{"formula": "interstitial hydrogen in a monoclinic HfO2(001) stack between TaN(001) electrodes", "case": "electrode side of interface 1, 3.3 Å from the interface, 7.5×10¹³ /cm²", "xc": "hybrid DFT (HSE06)", "remark": "one site in one model; includes a wider rearrangement of the stack; not checked against measurements", "E_form (EF = electrode Fermi level, μ referenced to molecular H2) [eV]": 0.75}
{"formula": "hydrogen interstitial in an amorphous Al2O3 capacitor stack with Pt(111) electrodes", "case": "site 8.7 Å from the electrode's outer plane (interface 1, in a-Al2O3), 9.9×10¹³ /cm²", "xc": "DFT (r2SCAN)", "remark": "one site in one model; includes a wider rearrangement of the stack; a lone defect's would differ; only one void was searched; not checked against measurements", "E_form (EF = electrode Fermi level, μ referenced to molecular H2) [eV]": 0.32}
{"formula": "interstitial hydrogen in a monoclinic ZrO2(010) stack between TiN(001) electrodes, enriched by 5.5 O per nm²", "case": "2.0 Å from the outermost atomic plane of the electrode at interface 1, 9.2×10¹³ cm⁻²", "xc": "hybrid DFT (HSE06)", "remark": "one site in one model; not checked against measurements", "E_form (EF = electrode Fermi level, μ referenced to molecular H2) [eV]": 0.01}
{"formula": "Al on Mo's site in a stack of amorphous Al2O3 between Mo(110) electrodes with 6.2 more O per nm²", "case": "1.0 Å from the electrode's outer plane at interface 1, at a site bonded to 6 Mo + 3 O, 8.9×10¹³ per cm²", "xc": "DFT (PBEsol)", "remark": "one site in one model; not checked against measurements", "formation energy at the electrode's Fermi level (against fcc Al and bcc Mo) [eV]": -0.96}
{"formula": "nitrogen in place of oxygen in a stack of (010)-oriented monoclinic HfO2 between (110)-oriented molybdenum electrodes with 5.6 additional oxygen atoms per square nanometer", "case": "in m-HfO2, 9.9 Å from the outermost atomic plane of the electrode at interface 1, coordinated by 3 Hf, 9.4×10¹³ cm⁻²", "xc": "LAK", "remark": "one site in one model; not checked against measurements", "E^f at EF of the metal electrode, vs. N2 and O2 molecules [eV]": 3.84}
{"formula": "O vacancy in amorphous Al2O3 stack with Ru(0001) electrodes", "case": "in the a-Al2O3 dielectric, 3.6 Å from the terminating plane of the electrode at interface 2, first shell of 3 Al, density per area 10.5×10¹³ cm⁻²", "xc": "DFT (r2SCAN)", "remark": "one site in one model; not checked against measurements", "E_form (EF = electrode Fermi level, μ referenced to molecular O2) [eV]": 6.61, "O scavenging energy, site to electrode interstitial (negative if favorable) [eV]": 7.54, "segregation energy of this site's O to the nearer interface (negative = segregation favored) [eV]": 3.45}
{"formula": "N_O in a-ZrO2 between platinum electrodes with (111) surfaces", "case": "at interface 1, 1.0 Å away from the last atomic plane of the electrode, bonded to 1×Pt and 3×Zr, 9.9×10¹³ cm⁻²", "xc": "DFT (PBEsol)", "remark": "one site in one model; the defect moves or rebonds away from this site; includes a wider rearrangement of the stack; not checked against measurements", "E^f at EF of the metal electrode, vs. N2 and O2 molecules [eV]": 2.13}
{"formula": "Al-for-Hf substitution in a monoclinic HfO2(010) stack with TiN(001) electrodes on both sides and 3.7 extra O per nm²", "case": "in m-HfO2, 3.3 Å from the outermost atomic plane of the electrode at interface 1, coordinated by 6 O, 9.4×10¹³ cm⁻²", "xc": "hybrid DFT (HSE06)", "remark": "one site in one model; a hybrid's energy for a metal is a doubtful reference; not checked against measurements", "formation energy with EF pinned to the electrode's Fermi level, against fcc Al and hcp Hf [eV]": 1.49}
{"formula": "Si on Hf's site in a stack of monoclinic HfO2(010) between W(110) electrodes", "case": "2.8 Å from the outermost electrode plane at interface 1, site bonded to 5 O, 9.4×10¹³ cm⁻²", "xc": "DFT (r2SCAN)", "remark": "one site in one model; includes another atom's leaving its site; not checked against measurements", "defect formation energy at the Fermi level of the electrode, relative to Si and hcp Hf [eV]": 2.78}
{"formula": "N interstitial in a TiN(001)/amorphous Al2O3/TiN(001) stack containing 5.2 additional O per nm²", "case": "1.0 Å from the outermost atomic plane of the electrode at interface 1, 8.6×10¹³ cm⁻²", "xc": "LAK", "remark": "one site in one model; includes another atom's leaving its site; not checked against measurements", "E_form (EF = electrode Fermi level, μ referenced to molecular N2) [eV]": 1.51}
{"formula": "Al on N's site in a stack of orthorhombic Hf0.5Zr0.5O2 between TiN(111) electrodes", "case": "in the electrode's outer plane at interface 1, at a site bonded to 6 Ti, 6.3×10¹³ per cm²", "xc": "DFT (PBEsol)", "remark": "one site in one model; the defect moves or rebonds away from this site; includes another atom's leaving its site; includes a wider rearrangement of the stack; not checked against measurements", "formation energy at the electrode's Fermi level (against fcc Al and N2 molecules) [eV]": 5.27}
{"formula": "Al on Pt's site in a stack of monoclinic HfO2(010) between Pt(111) electrodes", "case": "in the electrode's outer plane at interface 1, at a site bonded to 1 O + 9 Pt, 9.4×10¹³ per cm²", "xc": "hybrid DFT (HSE06)", "remark": "one site in one model; run without spin; a hybrid's energy for a metal is a doubtful reference; not checked against measurements", "formation energy at the electrode's Fermi level (against fcc Al and fcc Pt) [eV]": -3.48}
{"formula": "H interstitial in a TiN(001)/amorphous SiO2/TiN(001) stack containing 1.7 additional O per nm²", "case": "site 8.0 Å from the electrode's outer plane (interface 1, in a-SiO2), 8.6×10¹³ /cm²", "xc": "LAK", "remark": "one site in one model; a lone defect's would differ; only one void was searched; not checked against measurements", "E_form (EF = electrode Fermi level, μ referenced to molecular H2) [eV]": 1.44}
{"formula": "interstitial O in a TaN(001)/a-Al2O3/TaN(001) stack", "case": "electrode side of interface 1, 2.9 Å from the interface, 8.0×10¹³ /cm²", "xc": "DFT (PBEsol)", "remark": "one site in one model; the defect moves or rebonds away from this site; includes a wider rearrangement of the stack; not checked against measurements", "E_form (EF = electrode Fermi level, μ referenced to molecular O2) [eV]": -1.81}
{"formula": "interstitial hydrogen in a monoclinic HfO2(001) stack between Ti3AlC(001) electrodes", "case": "electrode side of interface 1, 4.1 Å from the interface, 7.5×10¹³ /cm²", "xc": "hybrid DFT (HSE06)", "remark": "one site in one model; run without spin; not checked against measurements", "E_form (EF = electrode Fermi level, μ referenced to molecular H2) [eV]": 0.02}
{"formula": "Si on Ru's site in a stack of amorphous SiO2 between Ru(0001) electrodes with 1.1 more O per nm²", "case": "in the electrode's outer plane at interface 1, at a site bonded to 1 O + 9 Ru, 10.5×10¹³ per cm²", "xc": "DFT (r2SCAN)", "remark": "one site in one model; not checked against measurements", "defect formation energy at the Fermi level of the electrode, relative to Si and hcp Ru [eV]": -1.27}
{"formula": "interstitial hydrogen in a monoclinic HfO2(001) stack between TaC(001) electrodes", "case": "electrode side of interface 2, 3.8 Å from the interface, 7.5×10¹³ /cm²", "xc": "DFT (r2SCAN)", "remark": "one site in one model; not checked against measurements", "E_form (EF = electrode Fermi level, μ referenced to molecular H2) [eV]": 1.77}
{"formula": "interstitially incorporated hydrogen in a W(001)/Hf0.5Zr0.5O2 (orthorhombic)/W(001) trilayer", "case": "1.5 Å from the outermost atomic plane of the electrode at interface 2, 7.5×10¹³ cm⁻²", "xc": "DFT (PBEsol)", "remark": "one site in one model; not checked against measurements", "E_form (EF = electrode Fermi level, μ referenced to molecular H2) [eV]": -0.91}
{"formula": "La_Si in an amorphous-SiO2 stack between Mo(110) electrodes carrying 1.8×10¹⁴ additional O per cm²", "case": "in the a-SiO2 dielectric, 3.9 Å from the terminating plane of the electrode at interface 1, first shell of 4 O, density per area 8.9×10¹³ cm⁻²", "xc": "DFT (r2SCAN)", "remark": "one site in one model; the defect moves or rebonds away from this site; includes a wider rearrangement of the stack; not checked against measurements", "formation energy at the electrode's Fermi level (against double hcp La and Si) [eV]": -4.24}
{"formula": "oxygen vacancy in an O-excess (1.8 nm⁻²) stack of amorphous SiO2 between W(110) electrodes", "case": "in the a-SiO2 dielectric, 6.0 Å from the terminating plane of the electrode at interface 2, first shell of 2 Si, density per area 8.8×10¹³ cm⁻²", "xc": "hybrid DFT (HSE06)", "remark": "one site in one model; not checked against measurements", "E_form (EF = electrode Fermi level, μ referenced to molecular O2) [eV]": 5.44, "O scavenging energy, site to electrode interstitial (negative if favorable) [eV]": 6.30, "segregation energy of this site's O to the nearer interface (negative = segregation favored) [eV]": 1.64}
{"formula": "V_O in TiN(001)/a-Ta2O5/TiN(001) with 5.2 additional O/nm²", "case": "at interface 1, 2.0 Å away from the last atomic plane of the electrode, bonded to 1×Ta and 1×Ti, 8.6×10¹³ cm⁻²", "xc": "DFT (r2SCAN)", "remark": "one site in one model; not checked against measurements", "E_form (EF = electrode Fermi level, μ referenced to molecular O2) [eV]": 4.06, "gettering energy of this site's O into the electrode on an inner N site, the N moving towards the interface or into it (negative if exothermic) [eV]": 4.22, "oxygen scavenging energy of this site, with the O filling an existing N vacancy of the electrode (negative = favorable) [eV]": -0.66, "segregation energy of this site's O to the nearer interface (negative = segregation favored) [eV]": 2.56}
{"formula": "V_O in TaN(001)/a-SiO2/TaN(001) with 4.0 additional O/nm²", "case": "at interface 2, 2.0 Å away from the last atomic plane of the electrode, bonded to 1×Si and 1×Ta, 8.0×10¹³ cm⁻²", "xc": "DFT (r2SCAN)", "remark": "one site in one model; not checked against measurements", "E_form (EF = electrode Fermi level, μ referenced to molecular O2) [eV]": 5.74, "segregation energy of this site's O to the nearer interface (negative = segregation favored) [eV]": 2.00}
{"formula": "N on O's site in a stack of amorphous HfO2 and amorphous SiO2 between TiN(001) electrodes with 1.7 more O per nm²", "case": "10.5 Å from the electrode's outer plane at interface 1 (with the amorphous HfO2) and 1.7 Å from the boundary between the oxides, in the amorphous HfO2, at a site bonded to 3 Hf, 8.6×10¹³ per cm²", "xc": "DFT (r2SCAN)", "remark": "one site in one model; includes a wider rearrangement of the stack; not checked against measurements", "E^f at EF of the metal electrode, vs. N2 and O2 molecules [eV]": 2.43}
{"formula": "O vacancy in amorphous HfO2 stack with Ru(0001) electrodes", "case": "at interface 2, 2.3 Å away from the last atomic plane of the electrode, bonded to 3×Hf and 1×Ru, 10.5×10¹³ cm⁻²", "xc": "hybrid DFT (HSE06)", "remark": "one site in one model; the defect moves or rebonds away from this site; includes another atom's leaving its site; run without spin; not checked against measurements", "E_form (EF = electrode Fermi level, μ referenced to molecular O2) [eV]": 3.58, "O scavenging energy, site to electrode interstitial (negative if favorable) [eV]": 4.66, "segregation energy of this site's O to the nearer interface (negative = segregation favored) [eV]": 0.54}